First-principles data

Task: estimate the CCSD(T)//ωB97X-D3(BJ) result for the dissociative attachment of a free electron to AlBrI2 (gas phase, products AlI2⁻ and Br) (remark: not checked against measurements).
Answer: thermochemical threshold energy at 0 K 1.46 eV

Task: estimate the harmonic transition-state theory on optB88-vdW//rev-vdW-DF2 result for the reaction CoCl2* + H* → CoCl* + HCl* on the Al/Co-terminated CoAl(110) surface (remark: the same calculation in rev-vdW-DF2 missed its lab check on barriers; the program warned about an electronic state).
Answer: log10 of the forward rate constant in s⁻¹ (200 °C, per site at unit coverages) -7.9, log10 of the forward rate constant in s⁻¹ (300 °C, per site at unit coverages) -4.0, log10 of the forward rate constant in s⁻¹ (400 °C, per site at unit coverages) -1.3 and log10 of the backward rate constant in s⁻¹ (300 °C, per site at unit coverages) 6.4